{"formula": "Sn3CuAu4", "sg": "No. 25", "xc": "r2SCAN", "lowest optical phonon frequency at Γ (imaginary shown as negative) [1/cm]": 26.78}
{"formula": "In2Ru", "sg": "No. 70", "case": "at 3 gigapascals", "xc": "HSE06", "lowest optical phonon frequency at Γ (imaginary shown as negative) [1/cm]": 45.51}
{"formula": "Cu5Ag", "sg": "No. 123", "case": "at 5 gigapascals", "xc": "PBEsol", "lowest optical phonon frequency at Γ (imaginary shown as negative) [1/cm]": 87.99}
{"formula": "GeSb2Se4", "sg": "No. 166", "case": "-1.5% [0001] uniaxial strain", "xc": "rVV10", "lowest optical phonon frequency at Γ (imaginary shown as negative) [1/cm]": -28.60}
{"formula": "In3Sc4N7", "sg": "No. 160", "case": "-3% [0001] uniaxial strain", "xc": "PBEsol", "lowest optical phonon frequency at Γ (imaginary shown as negative) [1/cm]": 71.18, "average electronic part of the relative permittivity": 9.766, "polarization-averaged long-wavelength refractive index": 3.125}
{"formula": "Ag5Sn", "sg": "C2", "case": "-1% biaxial strain in the (100) plane", "xc": "r2SCAN", "lowest optical phonon frequency at Γ (imaginary shown as negative) [1/cm]": 63.10}
{"formula": "B3N2P", "sg": "No. 44", "case": "biaxial ε∥ = +1.2%, (100) plane", "xc": "r2SCAN", "lowest optical phonon frequency at Γ (imaginary shown as negative) [1/cm]": 386.4}
{"formula": "AgZr2Lu2", "sg": "No. 139", "case": "with the lattice vectors of Sc2Zr2Ag", "xc": "SevenNet-0 (machine-learned potential)", "lowest optical phonon frequency at Γ (imaginary shown as negative) [1/cm]": 56.47}